KPbP (P63mc) by r²SCAN+rVV10 -> average net Bader charge per K atom 0.75 e, average net Bader charge per Pb atom 0.28 e, average net Bader charge per P atom -1.03 e
NaSr3OsO6 (R-3c) by r2SCAN -> average net Bader charge per Na atom 0.86 e, average net Bader charge per Sr atom 1.59 e, average net Bader charge per Os atom 2.21 e, average net Bader charge per O atom -1.31 e
AgPH2Se2 (C2/m) by r²SCAN+rVV10 -> average net Bader charge per Ag atom 0.33 e, average net Bader charge per P atom 1.46 e, average net Bader charge per H atom -0.49 e, average net Bader charge per Se atom -0.40 e
SrCaGa4O8 (Imm2) by r2SCAN -> average net Bader charge per Sr atom 1.64 e, average net Bader charge per Ca atom 1.69 e, average net Bader charge per Ga atom 1.90 e, average net Bader charge per O atom -1.37 e
Rb3Be2F8 (R-3m) by r2SCAN -> average net Bader charge per Rb atom 0.92 e, average net Bader charge per Be atom 1.78 e, average net Bader charge per F atom -0.79 e
La5RuAg4 (P4/mmm) by r2SCAN -> average net Bader charge per La atom 1.27 e, average net Bader charge per Ru atom -1.52 e, average net Bader charge per Ag atom -1.21 e
LaYNi (P2_1/m) by r2SCAN -> average net Bader charge per La atom 0.57 e, average net Bader charge per Y atom 1.18 e, average net Bader charge per Ni atom -1.75 e
La3Pt8Bi (R3m) by r2SCAN -> average net Bader charge per La atom 1.60 e, average net Bader charge per Pt atom -0.64 e, average net Bader charge per Bi atom 0.30 e
C7H16NPSi (P2_1/m) by r²SCAN+rVV10 -> average net Bader charge per N atom -1.63 e, average net Bader charge per H atom 0.03 e, average net Bader charge per Si atom 2.99 e, average net Bader charge per C atom -0.37 e, average net Bader charge per P atom 0.83 e
Zr2GaP (P2_1/m) by r2SCAN -> average net Bader charge per Zr atom 1.34 e, average net Bader charge per Ga atom -0.94 e, average net Bader charge per P atom -1.73 e
Ti4Ta2C3As3 (C2/c) by r2SCAN -> average net Bader charge per Ti atom 1.59 e, average net Bader charge per Ta atom 1.67 e, average net Bader charge per C atom -2.01 e, average net Bader charge per As atom -1.22 e
YAgIn (Pnma) by r2SCAN -> average net Bader charge per Y atom 1.66 e, average net Bader charge per Ag atom -1.05 e, average net Bader charge per In atom -0.61 e
Ba2AlSbTe5 (Pnma) by r²SCAN+rVV10 -> average net Bader charge per Ba atom 1.44 e, average net Bader charge per Al atom 1.98 e, average net Bader charge per Sb atom 0.60 e, average net Bader charge per Te atom -1.09 e
Ag3Cl4F (Cc) by r²SCAN+rVV10 -> average net Bader charge per Ag atom 0.84 e, average net Bader charge per Cl atom -0.46 e, average net Bader charge per F atom -0.68 e
Li2Pd3Al (P-3m1) by r2SCAN -> average net Bader charge per Li atom 0.85 e, average net Bader charge per Pd atom -1.17 e, average net Bader charge per Al atom 1.82 e
Ca(OH)I (C2/m) by r²SCAN+rVV10 -> average net Bader charge per Ca atom 1.59 e, average net Bader charge per O atom -1.37 e, average net Bader charge per H atom 0.56 e, average net Bader charge per I atom -0.78 e
Zr2Pd4Zn3 (C2/m) by r2SCAN -> average net Bader charge per Zr atom 1.66 e, average net Bader charge per Pd atom -0.85 e, average net Bader charge per Zn atom 0.03 e
La6Bi5Te (C2/m) by r²SCAN+rVV10 -> average net Bader charge per La atom 1.55 e, average net Bader charge per Bi atom -1.59 e, average net Bader charge per Te atom -1.37 e
Zn2PaI8 (C2/m) by r²SCAN+rVV10 -> average net Bader charge per Zn atom 0.80 e, average net Bader charge per Pa atom 2.09 e, average net Bader charge per I atom -0.46 e
BaAuIn2Sn (Imm2) by r2SCAN -> average net Bader charge per Ba atom 1.29 e, average net Bader charge per Au atom -1.12 e, average net Bader charge per In atom -0.03 e, average net Bader charge per Sn atom -0.11 e
Cs2NaGdI6 (Fm-3m) by r²SCAN+rVV10 -> average net Bader charge per Cs atom 0.87 e, average net Bader charge per Na atom 0.86 e, average net Bader charge per Gd atom 1.87 e, average net Bader charge per I atom -0.74 e
ThCo2Si2 (I4/mmm) by r2SCAN -> average net Bader charge per Th atom 1.83 e, average net Bader charge per Co atom -0.58 e, average net Bader charge per Si atom -0.34 e
La2MgSi3 (Fmmm) by r2SCAN -> average net Bader charge per La atom 1.31 e, average net Bader charge per Mg atom 1.29 e, average net Bader charge per Si atom -1.30 e
Cs3Ag2HP4O14 (P-1) by r2SCAN -> average net Bader charge per Cs atom 0.91 e, average net Bader charge per Ag atom 1.11 e, average net Bader charge per H atom 0.67 e, average net Bader charge per P atom 3.84 e, average net Bader charge per O atom -1.50 e